Calculated properties

[r²SCAN with HSE06's shift] non-crystalline Si50H50 (density 2.073 g/cm³) (remark: a learned potential made the glass; this method failed a lab check: refractive index): refractive index at 633 nm = 3.246
[r²SCAN with HSE06's shift] non-crystalline 41.4SnO2-40.2ZnO-18.3Al2O3 (mol%) (remark: a learned potential made the glass): refractive index at 633 nm = 1.929
[r²SCAN with HSE06's shift] amorphous Zn50Si30Ge20 oxide (remark: a learned potential made the glass): refractive index at 633 nm = 1.734
[r²SCAN with HSE06's shift] amorphous Zn63Sn37 oxide (remark: a learned potential made the glass): refractive index at 633 nm = 2.093
[r²SCAN with HSE06's shift] non-crystalline Si91H9 (density 2.249 g/cm³) (remark: a learned potential made the glass; this method failed a lab check: refractive index): refractive index at 633 nm = 4.126
[r²SCAN with HSE06's shift] non-crystalline 27.3Ga2O3-24.2In2O3-48.5ZnO (mol%) (remark: a learned potential made the glass): refractive index at 633 nm = 2.008
[r²SCAN with HSE06's shift] amorphous Sn68Ga14Al9In9 oxide (remark: a learned potential made the glass): refractive index at 633 nm = 2.027
[r²SCAN with HSE06's shift] amorphous Zn57Ga27In16 oxide (remark: a learned potential made the glass): refractive index at 633 nm = 2.037